DFT results

Formula; System; Theory; Remark; Log10 of the uptake rate on Mo(110) over that on SiO2 (150 °C); Log10 of the uptake rate on Mo(110) over that on SiO2 (250 °C); Log10 of the uptake rate on Mo(110) over that on SiO2 (350 °C)
bare Mo(110) vs. a-SiO2 (4.1 OH/nm²); "initial uptake of bis(cyclopentadienyl)dihydridomolybdenum after the inhibitor bis(dimethylamino)dimethylsilane (100 Pa; a full layer wherever it stays), precursor supplied at 10 Pa"; transition-state theory on optB88-vdW//r2SCAN+rVV10 (no better than guessing on published processes); "r2SCAN+rVV10 missed its lab check on sticking probabilities; first steps on ideal surfaces, not a film's selectivity; one patch of a glass that a learned potential made; the slab has a lower form; this approach missed its lab check on selectivity; uptake on Mo(110) is rough; uptake on SiO2 is rough"; 13.4; 10.7; 8.9